We ran SevenNet-l3i5 (machine-learned potential) on wurtzite CuCl (P63mc) and found that its G_H is 9.80 GPa, its VRH Young's modulus is 27.62 GPa, its c11 is 64.18 GPa, its c12 is 46.13 GPa, its c13 is 41.04 GPa and its c33 is 71.44 GPa. Measurements on CuCl (F-43m) find a shear modulus of 8.9 GPa and a Young's modulus of 24.8 GPa. We ran PBEsol on CaTiO3 (calcium titanium trioxide) (Pm-3m) (on the lattice of SrTiO3) and found that its G_H is 99.75 GPa, its VRH Young's modulus is 247.4 GPa, its c11 is 306.0 GPa, its c12 is 85.26 GPa and its c44 is 93.25 GPa. Experimentally, unstrained CaTiO3 (perovskite, Pnma) has a shear modulus of 104 GPa. We ran PET-OMat-S (machine-learned potential) on Ni3Sc (Pm-3m) (on the lattice of ScPd3) and found that its G_H is 33.05 GPa, its VRH Young's modulus is 74.74 GPa, its c11 is 67.15 GPa, its c12 is 17.02 GPa, its c44 is 39.77 GPa and its Poisson's ratio ν_H in the Hill approximation is 0.131. We ran GFN1-xTB (tight binding) on ordered In0.75Ga0.25N (P3m1) and found that its G_H is 32.17 GPa, its VRH Young's modulus is 85.29 GPa, its c11 is 124.6 GPa, its c12 is 58.16 GPa, its c13 is 54.88 GPa and its c33 is 150.3 GPa. When Cd3HgZn2S6 (Cm) is calculated with Stillinger-Weber (force field), the G_H is 32.86 GPa, the VRH Young's modulus is 84.93 GPa, the Poisson's ratio ν_H in the Hill approximation is 0.292, the longitudinal acoustic velocity (polycrystalline average) is 4.660 km/s, the transverse acoustic velocity v_T in polycrystalline form is 2.524 km/s and the θ_D from the mean sound velocity is 294.4 K. When wurtzite Si0.5Ge0.5 is calculated with PBEsol, the G_H is 55.95 GPa, the VRH Young's modulus is 136.7 GPa and the energy relative to the Cm phase is 19.88 meV/atom. When AlBiSc2O6 (R3) is calculated with SevenNet-l3i5 (machine-learned potential), the G_H is 68.98 GPa, the VRH Young's modulus is 178.2 GPa, the c11 is 267.4 GPa, the c12 is 127.4 GPa, the c13 is 81.00 GPa and the c33 is 197.1 GPa. When Na3N (trisodium nitride) (P6_3/mmc) is calculated with LDA (remark: doubtful: the cell is unstable against strain in DFT), the G_H is 8.93 GPa, the VRH Young's modulus is 24.85 GPa, the c11 is 47.62 GPa, the c12 is 43.95 GPa, the c13 is 16.43 GPa and the c33 is 95.09 GPa.